First-principles data

MnAl6C4 (P-3m1); DFT (r2SCAN); computed E_gap: 0.00 eV
CsRbWO2F4 (Ama2, #40); hybrid DFT (HSE06); computed E_gap: 5.79 eV
Ga4V2O11 (P2_1/c, #14); hybrid DFT (HSE06); computed E_gap: 4.17 eV
Sr3Cd3Sb4 (I-43d); r2SCANh; computed E_gap: 1.14 eV
ThOs4Sb12 (Im-3, #204); hybrid DFT (HSE06); computed E_gap: 0.75 eV
HoLuF6 (Fm-3m, #225); r2SCAN0 (remark: 4f levels left out); computed E_gap: 10.36 eV
MgAl2SiP4 (Cm, #8); DFT (r2SCAN); computed E_gap: 2.06 eV
TlSe-type In0.5Ga0.5Te (I4/mcm, #140); hybrid DFT (HSE06); computed E_gap: 0.22 eV